Computed values

| crystal | space group | case | theory | result | experimental value |
|---|---|---|---|---|---|
| W2Se3S | #8 | - | rev-vdW-DF2 | mean atomic volume 20.1 Å^3/atom | - |
| tungsten disulfide | #160 | at 3 GPa | vdW-DF | calculated smallest direct gap 1.776 eV | WS2 (3R, R3m) at ambient pressure: smallest direct gap = 2.06 eV (77 K, A exciton transition energy, exciton binding not added) |